Simulation summary

With r2SCAN+U, we obtain for Na2MnOF4 in P4/m, tetragonal a density of 3.03 g/cm³ and an energy above competing phases of 82 meV/atom.

With r2SCAN+rVV10, we obtain for Ca2Bi4O7I2 in Cmm2, orthorhombic a density of 6.89 g/cm³, an energy above competing phases of 144 meV/atom and a cohesive energy of 4.17 eV/atom.

Calculations on KTiCl3 in Pnma with DFT (r2SCAN) yield a density of 2.49 g/cm³, an energy above competing phases of -13 meV/atom and a cohesive energy of 3.88 eV/atom.

With r2SCAN+rVV10, we obtain for Sr2Bi2Te5 in P-3m1, trigonal a density of 6.32 g/cm³, an energy above competing phases of 36 meV/atom and a cohesive energy of 3.41 eV/atom.